Calculated properties

According to r²SCAN, Ti<sub>4</sub>Cu<sub>3</sub> [I4/mmm] has a calculated energy band gap of 0.00 eV.

At the r²SCAN level, La<sub>2</sub>YScO<sub>6</sub> [P2<sub>1</sub>/c] shows a calculated energy band gap of 4.75 eV.

At the HLE17 level, Sr<sub>2</sub>MnBr<sub>6</sub> [R-3] (constrained to the Ca<sub>2</sub>MnBr<sub>6</sub> lattice) shows a net magnetic moment μ of 0.56 μB/atom.

According to HSE06, sodium hydrogen selenide (NaHSe) [P2<sub>1</sub>/m] (+1.5% shear, axes [001] and [010]) has a calculated energy band gap of 3.49 eV.

According to PET-OMat-S (machine-learned potential), Co5Al [P-62m] has a V/N of 11.2 A^3/atom.

According to OFR2, Co<sub>2</sub>PtNiSi<sub>4</sub> [Amm2] has a net magnetic moment μ of 0.10 μB/atom.

At the PBEsol level, Sc<sub>2</sub>Co<sub>3</sub>Si [P6<sub>3</sub>/mmc] shows a stiffness matrix element C33 of 296.3 GPa, a stiffness matrix element C44 of 64.13 GPa, an isotropic Poisson ratio (VRH) of 0.283, a longitudinal wave velocity of the polycrystalline aggregate of 6.783 km/s, a shear sound speed (polycrystalline) of 3.733 km/s and a θ<sub>D</sub> from the mean sound velocity of 525.8 K.

At the SOGGA level, Mo<sub>2</sub>IrPt<sub>5</sub> [Amm2] (under biaxial strain of +1% in the (001) plane) shows a DOS within ~0.2 eV of E<sub>F</sub> of 0.823 states/eV per atom, an E(ε) − E(0) of 4.739 meV atom⁻¹ and a mean in-plane normal stress in the tension-positive convention of 5.221 GPa.